Simulation summary

Q: What does HSE06 give for Al3 Ga2 In2 N7 (space group No. 160)?
A: The calculated widest gap in the density of states around EF is 1.931 eV and the calculated ε(lowest unoccupied) − ε(highest occupied) is 1.931 eV.

Task: estimate the DD-r2SCANH result for a Hg atom occupying a Zn lattice site (Hg_Zn) in ZrCuSiAs-type LaZnAsO (space group No. 129) (sublattice concentration 1/8).
Answer: calculated widest gap in the density of states around EF 1.386 eV and calculated ε(lowest unoccupied) − ε(highest occupied) 1.386 eV
Measurements on undoped LaZnAsO (P4/nmm) find an optical gap of 1.5 eV (direct allowed; weak absorption tail below 3 eV, assigned with bulk data and calculations, optical absorption).